Formula	Space group	Case	Theory	Maximum site-projected spin moment [μB]
IrF4	Fdd2	(100) surface, 11.7 Å film	DFT-HSE06	1.544